As measured, AlN (2H, P63mc) has a band gap of 6.2 eV (300 K).
Task: estimate the HSE12 result for AlN (space group R3m).
Answer: calculated band gap 5.52 eV

Task: estimate the DFT-LDA result for CdAt2 (space group P42/nmc) (remark: without LO-TO splitting).
Answer: highest zone-center phonon 160 cm⁻¹

Q: What does DFT (r2SCAN) give for MgCd2PClI2 (space group Pm) (on the lattice of MgCd2AsClI2)?
A: The calculated band gap is 2.01 eV.

Experiment gives unstrained LiNbO3 (R3c) a smallest direct gap of 4.3 eV (single crystal, 298 K, direct transition).
Task: estimate the DD-r2SCANH result for trigonal lithium metaniobate ([0001] axis strained uniaxially by -1.2%).
Answer: calculated smallest direct gap 5.787 eV

Q: What does PET-MAD-S 1.6 (machine-learned potential) give for LaPdSn (space group No. 194) (remark: doubtful: it relaxed to a cell whose proportions differ from the given one's by over 8%)?
A: The volume is 25.6 Å³ per atom.

Q: What does DFT (PBEsol) give for CaH2CdO2Cl2 (space group No. 156)?
A: The elastic constant C33 is 42.93 GPa, the elastic constant C44 is 12.40 GPa, the Poisson's ratio (Hill average) is 0.333, the longitudinal speed of sound in a polycrystal is 4.297 km/s, the transverse speed of sound in a polycrystal is 2.151 km/s and the elastic Debye temperature is 290.9 K.

Task: estimate the DFT (r2SCAN) result for SrRhZn (space group P4/nmm).
Answer: formation energy -0.34 eV per atom

Task: estimate the SCAN+rVV10 result for Hf2TiSnC4 (space group P3m1) (remark: doubtful).
Answer: hole mass (harmonic mean over directions) 0.485 m_e

Q: What does DFT (PBEsol) give for CaSnS2 (space group No. 123) (remark: without LO-TO splitting)?
A: The highest zone-center phonon is 229 cm⁻¹.

Q: What does DFT (r2SCAN) give for CuGa2AsS2 (space group No. 119)?
A: The lowest optical phonon at the zone centre (negative if imaginary) is 72.96 cm⁻¹.

Task: estimate the mBEEF result for Mg2AuRh (space group No. 123).
Answer: formation energy -0.70 eV per atom

Q: What does DFT (r2SCAN) give for CaZn2O3 (space group No. 157)?
A: The hole mass (harmonic mean over directions) is 2.886 m_e.

Task: estimate the MS2 result for MoFe2Al (space group Fm-3m) (remark: not the ground state).
Answer: formation energy -0.18 eV per atom

Task: estimate the MACE-MPA-0 (machine-learned potential) result for Ag2SrGeCl6 (space group No. 146).
Answer: formation energy -1.26 eV per atom

Q: What does DFT (PBEsol) give for HfTa2WO10 (space group No. 99)?
A: The calculated smallest direct gap is 1.707 eV.

Q: What does DFT (r2SCAN) give for CsRb2InBr3Cl (space group No. 6) (-0.8% (001) biaxial strain)?
A: The energy relative to the unstrained cell is 0.231 meV/atom and the mean in-plane stress, positive in tension is -0.116 GPa.

Task: estimate the DFT (PBEsol) result for BaCaGeS4 (space group No. 11).
Answer: formation energy -1.47 eV per atom

Q: What does hybrid DFT (HSE06) give for NaCuC2 (space group P4/mmm)?
A: The formation energy is 0.29 eV per atom.

Task: estimate the PET-MAD-S 1.6 (machine-learned potential) result for In6N3PAs2 (space group No. 157).
Answer: elastic constant C44 26.09 GPa, Poisson's ratio (Hill average) 0.323, Vickers hardness (empirical estimate) 5.090 GPa, longitudinal speed of sound in a polycrystal 4.637 km/s, transverse speed of sound in a polycrystal 2.372 km/s and elastic Debye temperature 286.5 K

Q: What does DFT (r2SCAN) give for Rb2CuAgZn2Se4 (space group C2/m) (-1.6% uniaxial strain along [100])?
A: The energy relative to the unstrained cell is 0.645 meV/atom and the uniaxial stress, positive in tension is -0.479 GPa.

Q: What does RS-DDH give for CsBeBr3 (space group No. 12)?
A: The calculated band gap is 7.51 eV.

Task: estimate the hybrid DFT (HSE06) result for Ta9Sn2Pb (space group No. 12).
Answer: volume 18.7 Å³ per atom

Q: What does DFT (PBEsol) give for CaPbTi2O6 (space group No. 99)?
A: The lowest optical phonon at the zone centre (negative if imaginary) is 57.75 cm⁻¹.

Task: estimate the MS2 result for Zr2CO (space group No. 123) (remark: doubtful: the cell and its end members may not have kept one structure).
Answer: energy of mixing from ZrC and ZrO in the Fm-3m structure -130.9 meV/atom